## Ba3Si2Zn4(001) surface [No. 12], top layer Zn, then Ba
r2SCAN meta-GGA results
surface energy per unit area: 0.57 J/m²